InP with 15% GaP, doped with 10^19.2 cm⁻³ Mg, grown at 1000 °C with anion share 0 and 10^−1.5 bar of hydrogen, annealed at 375 °C was studied in VASP (PBEsol with hybrid band edges), where its log₁₀ of the hole density in cm⁻³ equals 18.10, its log₁₀ solid solubility (cm⁻³) equals 19.74 and its thermodynamic supersaturation equals -0.101 eV.
Within VASP (PBEsol with hybrid band edges), GaSe grown at 900 °C (anion share 1) with Zn at a doping level of 10^17.7 cm⁻³ is found to have a log₁₀ of the hole density in cm⁻³ of 15.50, a log₁₀ of the charge carried by compensating defects in e per cm³ of 17.13, a log₁₀ solid solubility (cm⁻³) of 18.09 and a thermodynamic supersaturation of -0.161 eV.
GaP, doped with 10^17.7 cm⁻³ Be, grown at 1000 °C with anion share 0 and 10^0 bar of hydrogen was studied in VASP (PBEsol with hybrid band edges), where its log₁₀ of the hole density in cm⁻³ equals 17.64, its log₁₀ of the charge carried by compensating defects in e per cm³ equals 14.43, its log₁₀ solid solubility (cm⁻³) equals 19.73 and its thermodynamic supersaturation equals -0.774 eV.
ZnSe grown at 1000 °C (anion share 0.31) with N at a doping level of 10^16.89 cm⁻³ was studied in HSE (33% exact exchange) defect energies with mass action, where its log₁₀ of the hole density in cm⁻³ equals 16.73 and its log₁₀ of the charge carried by compensating defects in e per cm³ equals 16.01.
diamond (C), doped with 10^19.7 cm⁻³ B and 10^18.5 cm⁻³ N, grown at 1300 °C was studied in VASP (PBEsol with hybrid band edges), where its log₁₀ of the hole density in cm⁻³ equals 17.60, its log₁₀ solid solubility (cm⁻³) equals 14.80 and its thermodynamic supersaturation equals 0.578 eV.
Within VASP (PBEsol), ZnTe grown at 400 °C (anion share 0.3) with P at a doping level of 10^17 cm⁻³ is found to have a log₁₀ of the hole density in cm⁻³ of 16.97 and a thermodynamic supersaturation of -0.573 eV.
Within VASP (PBEsol), SnS grown at 400 °C (anion share 1) with N at a doping level of 10^17.5 cm⁻³ is found to have a log₁₀ of the hole density in cm⁻³ of 19.37, an acceptor energy level of 0.00138 eV, a log₁₀ of the charge carried by compensating defects in e per cm³ of 17.5 and a thermodynamic supersaturation of 0.557 eV.
Within our DFT code (r²SCAN), a 4H-SiC crystal grown in hydrogen (10^−0.5 bar, 2200 °C, anion share 1) with Al incorporated at 10^20.5 cm⁻³ (remark: hydrogen from H2 or its compound with the anion, whichever gives it the lower chemical potential) is found to have a log₁₀ of the hole density in cm⁻³ of 20.50, an acceptor energy level of 0.160 eV and a thermodynamic supersaturation of -0.153 eV.
WS2, doped with 10^20.65 cm⁻³ Nb, grown at 1100 °C with anion share 0.92 was studied in our DFT code (r²SCAN), where its log₁₀ of the hole density in cm⁻³ equals 20.65, its acceptor energy level equals 0.110 eV, its log₁₀ solid solubility (cm⁻³) equals 20.83 and its thermodynamic supersaturation equals -0.142 eV.
Within our DFT code (r²SCAN), gallium-doped germanium with a dopant concentration of 10^20.35 cm⁻³, grown at 450 °C under a hydrogen partial pressure of 10^−3.5 bar is found to have a log₁₀ of the hole density in cm⁻³ of 20.35.
ZnTe, doped with 10^16 cm⁻³ As, grown at 1000 °C with anion share 1 and 10^−1 bar of hydrogen, annealed at 500 °C was studied in VASP (PBEsol), where its log₁₀ of the hole density in cm⁻³ equals 19.50, its acceptor energy level equals 0.0447 eV, its log₁₀ solid solubility (cm⁻³) equals 19.11 and its thermodynamic supersaturation equals -0.796 eV.
Within HSE (33% exact exchange) defect energies in mass action, SnO grown at 700 °C (anion share 1) with Na at a doping level of 10^19.6 cm⁻³ is found to have a log₁₀ of the hole density in cm⁻³ of 19.47, a log₁₀ of the charge carried by compensating defects in e per cm³ of 15.78 and a thermodynamic supersaturation of -0.0383 eV.